Calculated properties

According to PBEsol+DMFT, a neutral missing Cr atom (VCr) in Al6CrTi (space group No. 123) (32-atom cell) has a maximum long-time d-shell magnetic moment in the paramagnetic phase of 2.070 μ_B and a max. instantaneous d moment of 2.689 μ_B.

At the HSE level, neutral antisite Zr on the Te sublattice (ZrTe) (site 2 of 2) in Zr2Te (space group No. 12) (36-atom cell, Zr-rich) (remark: doubtful: it includes the strain energy of another functional's geometry) shows a formation energy of 1.81 eV.

At the SevenNet-l3i5 (machine-learned potential) level, RuCoEuSi2 (space group No. 119) shows a Debye temperature from elastic wave velocities of 349.0 K.

At the GGA-PBEsol level, a W substitutional on Mn (WMn) (next to 7 Al and 5 Mn) in rhombohedral Al8Mn5 (1 in 10) shows an electronic density of states near the Fermi level (within about 0.4 eV) of 0.670 states/eV per atom, a spin polarisation in the vicinity of the Fermi level of -3.76 %, a net magnetic moment of the simulation cell (spin only) of 0.991 μ_B and a maximum site-projected spin moment of 0.897 μ_B.

According to GGA-PBEsol, MnNbAs (space group No. 189) (remark: not the ground state) has a cell volume per atom of 14.1 Å³ per atom.

At the r²SCAN+rVV10 level, a 2D sheet of Ni2PTe2 (space group No. 194) (2 layers) shows a work function φ of 4.50 eV.

According to r²SCAN+D4, CsBrCl2 (space group No. 194) has a calculated VBM–CBM gap of 2.99 eV.

At the HSE level, CuPd3O (space group No. 221) shows an electronic density of states near the Fermi level (within about 0.4 eV) of 0.329 states/eV per atom.

According to HSE06+D3, a sheet of BiSb3Se4Te2 (space group Cm) (3 layers) (remark: doubtful: the cell may not be fully relaxed) has a calculated smallest direct gap of 1.059 eV.

At the HSE level, neutral N in an interstitial position (N_i) in CoMn2Ge (space group No. 123) (32-atom cell) shows a net magnetic moment of the simulation cell (spin only) of 69.28 μ_B and a maximum site-projected spin moment of 3.641 μ_B.

At the GGA-PBEsol level, neutral C in an interstitial position (C_i) in Sn2Ag8Mg (space group No. 2) (33-atom cell) shows an electronic density of states near the Fermi level (within about 0.4 eV) of 0.289 states/eV per atom.

According to HSE, Ag3BaSb2 (space group No. 12) has an electronic density of states near the Fermi level (within about 0.4 eV) of 0.189 states/eV per atom.

At the DFT-LDA level, a Sb substitutional on Zn (SbZn) in ZnBeS2 (space group No. 33) (1 in 8) shows a net magnetic moment of the simulation cell (spin only) of 0.999 μ_B and a maximum site-projected spin moment of 0.270 μ_B.

According to HSE, Al4Cu3Co (110) (space group No. 123) (6.2 Å film) has a magnetic moment per atom of 0.17 Bohr magnetons per atom.

At the AM05 level, Ag5Se (10-10) (space group No. 189) (17.5 Å film) (remark: doubtful: it includes the strain energy of another functional's geometry) shows a surface energy per unit area of 1.01 J/m2.

According to r²SCAN, InMgBr3 (010) (space group No. 62) (3.9 Å film) has an EA of 2.48 eV.